Computed values

Q: What does PET-OMat-S (machine-learned potential) give for Ni4Cu2InGa in I4/mmm?
A: The lowest optical-branch frequency at the BZ center (negative for an imaginary mode) is 65.64 cm^-1.

Task: estimate the MACE-MPA-0 (machine-learned potential) result for NiAg2CuIn2 in P3m1.
Answer: lowest optical-branch frequency at the BZ center (negative for an imaginary mode) 61.66 cm^-1

Task: estimate the SevenNet-l3i5 (machine-learned potential) result for Ag4ZnCdO8 in F-43m.
Answer: lowest optical-branch frequency at the BZ center (negative for an imaginary mode) -144.5 cm^-1

Task: estimate the SevenNet-0 (machine-learned potential) result for Sr6TaS8 in Fm-3m.
Answer: lowest optical-branch frequency at the BZ center (negative for an imaginary mode) 53.67 cm^-1

Task: estimate the PBEsol result for CrTa4VB6 in P2/m.
Answer: lowest optical-branch frequency at the BZ center (negative for an imaginary mode) 135.3 cm^-1

Task: estimate the PET-OMat-S (machine-learned potential) result for Tl2GeClBr5 in I4mm.
Answer: lowest optical-branch frequency at the BZ center (negative for an imaginary mode) -29.24 cm^-1

Q: What does PBEsol give for MgHgSn2As4 in I-4?
A: The lowest optical-branch frequency at the BZ center (negative for an imaginary mode) is 34.13 cm^-1.

Task: estimate the PET-OMat-S (machine-learned potential) result for Sb4MnSe8 in R-3m.
Answer: lowest optical-branch frequency at the BZ center (negative for an imaginary mode) 33.35 cm^-1

Task: estimate the MACE-MPA-0 (machine-learned potential) result for Nb6AlSnC2 in Fm-3m.
Answer: lowest optical-branch frequency at the BZ center (negative for an imaginary mode) -67.08 cm^-1

Task: estimate the PET-MAD-S 1.6 (machine-learned potential) result for In4B2Sb3As3 in P-4m2.
Answer: lowest optical-branch frequency at the BZ center (negative for an imaginary mode) 29.14 cm^-1

Q: What does PBEsol give for Hf6CN2 in P-31m?
A: The lowest optical-branch frequency at the BZ center (negative for an imaginary mode) is 110.5 cm^-1.

Task: estimate the PET-OMat-S+D3(BJ) (machine-learned potential) result for C14H8S6 in P21/c (at 3 GPa).
Answer: lowest optical-branch frequency at the BZ center (negative for an imaginary mode) 14.76 cm^-1

Q: What does HSE06 give for TaW3Pt2 in Cmmm?
A: The lowest optical-branch frequency at the BZ center (negative for an imaginary mode) is 30.52 cm^-1.

Task: estimate the PBEsol result for BiGaO3 in R-3c.
Answer: lowest optical-branch frequency at the BZ center (negative for an imaginary mode) -142.5 cm^-1

Q: What does BEEF-vdW give for Sr2OPo in P4/nmm?
A: The lowest optical-branch frequency at the BZ center (negative for an imaginary mode) is 38.52 cm^-1.

Q: What does SevenNet-l3i5 (machine-learned potential) give for MgTi2Pt9 in P4/mmm?
A: The lowest optical-branch frequency at the BZ center (negative for an imaginary mode) is 53.38 cm^-1.

Q: What does r²SCAN give for RuBi2 in C2/m?
A: The lowest optical-branch frequency at the BZ center (negative for an imaginary mode) is 57.77 cm^-1.

Task: estimate the LDA result for WFe2Pt in I-4m2.
Answer: lowest optical-branch frequency at the BZ center (negative for an imaginary mode) 151.9 cm^-1

Task: estimate the PBEsol result for Ca3GeSe4 in P4/mmm.
Answer: lowest optical-branch frequency at the BZ center (negative for an imaginary mode) -103.4 cm^-1

Q: What does PET-OMAD-S (machine-learned potential) give for ZrGaMg2 in I4/mmm?
A: The lowest optical-branch frequency at the BZ center (negative for an imaginary mode) is 65.97 cm^-1.

Q: What does PBEsol give for YAg2Ga2 in I4/mmm?
A: The lowest optical-branch frequency at the BZ center (negative for an imaginary mode) is 70.46 cm^-1.

Task: estimate the rVV10 result for C4H6I2N2Zn in Cmcm (at 0.5 GPa).
Answer: lowest optical-branch frequency at the BZ center (negative for an imaginary mode) -182.8 cm^-1

Q: What does PBEsol give for Sr4AuAg3 in Pmm2 (remark: doubtful: it relaxed to a cell whose proportions differ from the given one's by over 8%)?
A: The lowest optical-branch frequency at the BZ center (negative for an imaginary mode) is 37.41 cm^-1.

Task: estimate the PET-OMAD-S (machine-learned potential) result for Hg3Be2Te5 in R-3m.
Answer: lowest optical-branch frequency at the BZ center (negative for an imaginary mode) -41.13 cm^-1

Q: What does PET-OMAD-S (machine-learned potential) give for Sc4Ag4Te7Se in R3m?
A: The lowest optical-branch frequency at the BZ center (negative for an imaginary mode) is 27.44 cm^-1.

Task: estimate the MACE-MPA-0 (machine-learned potential) result for HfNb2NiSi4 in Pm.
Answer: lowest optical-branch frequency at the BZ center (negative for an imaginary mode) 87.22 cm^-1

Task: estimate the PBEsol result for InTaF6 in R-3 (remark: doubtful).
Answer: lowest optical-branch frequency at the BZ center (negative for an imaginary mode) 30.54 cm^-1

Task: estimate the vdW-DF-C09 result for NaTaO2 in P63/mmc.
Answer: lowest optical-branch frequency at the BZ center (negative for an imaginary mode) 62.18 cm^-1

Q: What does SevenNet-l3i5 (machine-learned potential) give for Ba2SrSn3O9 in Cmmm?
A: The lowest optical-branch frequency at the BZ center (negative for an imaginary mode) is 43.28 cm^-1.

Q: What does MACE-MPA-0 (machine-learned potential) give for CsPdBr3 in P63/mmc?
A: The lowest optical-branch frequency at the BZ center (negative for an imaginary mode) is 24.95 cm^-1.

Q: What does PET-OMat-S (machine-learned potential) give for Sc5Al3 in I4/mcm?
A: The lowest optical-branch frequency at the BZ center (negative for an imaginary mode) is 94.95 cm^-1.

Task: estimate the MEAM (force field) result for Fe5CoNi in Cm.
Answer: lowest optical-branch frequency at the BZ center (negative for an imaginary mode) 137.5 cm^-1